Computed values

With derived from HSE06, and from the study of self-trapping (r2SCAN, with the carrier's self-interaction removed), with any spin-orbit correction, we obtain for rhombohedral La3TlO6 in No. 148 a calculated E_g (incl. any SOC shift) − small electron polaron level depth of 1.56 eV.
With derived from HSE06, and from the study of self-trapping (r2SCAN, with the carrier's self-interaction removed), with any spin-orbit correction, we obtain for NaCaBiWO6 in Pna21 a calculated E_g (incl. any SOC shift) − small electron polaron level depth of 1.46 eV.
Calculations on orthorhombic VBiSr2O6 in No. 36 with derived from HSE06, and from the study of self-trapping (r2SCAN, with the carrier's self-interaction removed), with any spin-orbit correction yield a calculated E_g (incl. any SOC shift) − small electron polaron level depth of 1.97 eV.
With derived from HSE06, and from the study of self-trapping (r2SCAN, with the carrier's self-interaction removed), with any spin-orbit correction, we obtain for monoclinic HgCaRb2F6 in No. 11 a calculated E_g (incl. any SOC shift) − small electron polaron level depth of 1.77 eV.
With derived from HSE06, and from the study of self-trapping (r2SCAN, with the carrier's self-interaction removed), with any spin-orbit correction, we obtain for orthorhombic WSnO4 in No. 52 a calculated E_g (incl. any SOC shift) − small electron polaron level depth of 0.94 eV.
With derived from HSE06, and from the study of self-trapping (r2SCAN, with the carrier's self-interaction removed), with any spin-orbit correction, we obtain for trigonal Y2TeO6 in No. 150 a calculated E_g (incl. any SOC shift) − small electron polaron level depth of 2.69 eV.
With derived from HSE06, and from the study of self-trapping (r2SCAN+rVV10, with the carrier's self-interaction removed), with any spin-orbit correction, we obtain for triclinic BiSbF7 in No. 1 a calculated E_g (incl. any SOC shift) − small electron polaron level depth of 1.21 eV.
Calculations on orthorhombic TiNaRbGeO5 in No. 67 with derived from HSE06, and from the study of self-trapping (r2SCAN, with the carrier's self-interaction removed), with any spin-orbit correction yield a calculated E_g (incl. any SOC shift) − small electron polaron level depth of 2.39 eV.
Calculations on hexagonal Ta2O5 in No. 194 with derived from HSE06, and from the study of self-trapping (r2SCAN, with the carrier's self-interaction removed), with any spin-orbit correction yield a calculated E_g (incl. any SOC shift) − small electron polaron level depth of 3.58 eV.
Calculations on Rb5Ti4O6F9 in C2/c with derived from HSE06, and from the study of self-trapping (r2SCAN, with the carrier's self-interaction removed), with any spin-orbit correction yield a calculated E_g (incl. any SOC shift) − small electron polaron level depth of 2.50 eV.
With derived from HSE06, and from the study of self-trapping (r2SCAN, with the carrier's self-interaction removed), with any spin-orbit correction, we obtain for rhombohedral ZrCeSr2O6 in No. 146 a calculated E_g (incl. any SOC shift) − small electron polaron level depth of 2.48 eV.
With derived from HSE06, and from the study of self-trapping (r2SCAN+rVV10, with the carrier's self-interaction removed), with any spin-orbit correction, we obtain for VF5 in P-4 a calculated E_g (incl. any SOC shift) − small electron polaron level depth of 2.11 eV.
With derived from HSE06, and from the study of self-trapping (r2SCAN, with the carrier's self-interaction removed), with any spin-orbit correction, we obtain for rhombohedral Ca3TeO6 in No. 146 a calculated E_g (incl. any SOC shift) − small electron polaron level depth of 2.59 eV.
With derived from HSE06, and from the study of self-trapping (r2SCAN, with the carrier's self-interaction removed), with any spin-orbit correction, we obtain for triclinic Mo6Zn7Ca5O30 in No. 1 a calculated E_g (incl. any SOC shift) − small electron polaron level depth of 1.21 eV.
Calculations on trigonal ZrSrTeO6 in No. 149 with derived from HSE06, and from the study of self-trapping (r2SCAN, with the carrier's self-interaction removed), with any spin-orbit correction yield a calculated E_g (incl. any SOC shift) − small electron polaron level depth of 2.65 eV.
With derived from HSE06, and from the study of self-trapping (r2SCAN, with the carrier's self-interaction removed), with any spin-orbit correction, we obtain for monoclinic WZnCaO5 in No. 12 a calculated E_g (incl. any SOC shift) − small electron polaron level depth of 2.16 eV.
With derived from HSE06, and from the study of self-trapping (r2SCAN, with the carrier's self-interaction removed), with any spin-orbit correction, we obtain for monoclinic TiHf2O6 in No. 14 a calculated E_g (incl. any SOC shift) − small electron polaron level depth of 3.08 eV.